Calculated properties

- cleavage of the Si–Ge bond by aqueous F⁻ in the SiHF2-GeH3 cluster model of SiGe, microsolvated by 3 extra waters, 1 mol/L etchant, associative route, not the most favorable path found: ωB97M-V/SMD//B3LYP-D4 (remark: this method missed its lab check; rough, as a constrained structure stands in for a saddle; ωB97M-V's barriers for Ge and SiGe are far above those from measured etch rates) Gibbs free energy barrier at 25 °C (largest rise from the reactants or any preceding minimum) 45.8 kJ/mol